Simulation summary

Within vdW-DF3-opt1, the bismuth oxysulfide(001) surface [Pnnm] (7.6-Å-thick slab) is found to have an electron affinity of 3.47 eV.
Within mTASK, the Ge1 Si5(001) surface [P2/c] (d_slab = 12.3 Å, hydrogen termination) is found to have a calculated smallest direct gap of 1.913 eV.
Within r²SCAN, a neutral In-site vacancy (V_In) (site 1 of 3) in Ga2 In3 N5 [R3m] (30-site supercell, all Δμ = 0 relative to the elemental phases) is found to have a formation energy of 6.13 eV.
Within HSE06+D3, Hf3 S4 Se4 Ti1 [Cm] is found to have a calculated band gap of 0.96 eV.
Within PBEsol, Ge1 Rh2 Si1 Zn4 [P6̄m2] is found to have a formation energy of -0.37 eV/atom.
the Al3 Au1 Pt2 Zr3(101̄0) surface [P6̄2m] (5.9-Å-thick slab) was studied in PBEsol, where its calculated band gap equals 0.00 eV.
In2 Mg6 N1 [P4/mmm] was studied in SCAN+rVV10, where its density of states within about 0.4 eV of the Fermi level equals 0.321 states/eV per atom.
Within vdW-DF-C09, a P-for-Se substitution (P_Se) (site 2 of 5) in Cd4 Se5 Te1 Zn2 [P3m1] (1 out of 15) is found to have a calculated widest gap near the Fermi level of 0.278 eV and a calculated gap between filled and empty levels of 0.000 eV.